First-principles data

- WCl5 adsorbed on bare C54-TiSi2(001), coverage 0.64 per nm², intact: optB88-vdW (remark: not checked against measurements; the thin slab distorts; the surface is metastable, as it has a lower form; at best metastable, as a reacted form is lower in r2SCAN+rVV10) binding energy to the surface (negative if bound) -6.43 eV